InRh2Ta2, (001) surface slab, with a thickness of about 8 Å, orientation given in the ordered crystal's own axes by MS-PBEl -> work function 4.4 eV